Q: What does r2SCAN on r2SCAN+rVV10 geometries give for an Al atom (bonded to O and 2 C, and to As of the surface) of intact adsorbed AlMe2(OiPr) on bare GaAs (110) substrate (coverage 0.74 per nm²)?
A: The Bader charge of Al (ground state) is 2.29 e, the Bader charge of Al (with the core hole, counting its charge) is 2.17 e and the adsorbate's gain of Bader electrons with the core hole (which overstates the charge transfer) is 0.55.

Q: What does r2SCAN on r2SCAN+rVV10 geometries give for a surface Al atom (bonded to 5 O, and to O of the adsorbate; 0.1 Å below the adsorbate-free surface's top heavy atom; one of 2 alike) beside intact adsorbed acetic acid on Al₂O₃(11̄02) (α phase, clean surface) (coverage 0.82 per nm²) (remark: at best metastable, as a reacted form is lower)?
A: The Bader charge of Al (ground state) is 2.52 e, the Bader charge of Al (with the core hole, counting its charge) is 2.96 e and the range of the initial-state Al 2p3/2 shifts over the like atoms (highest less lowest) is 0.29 eV.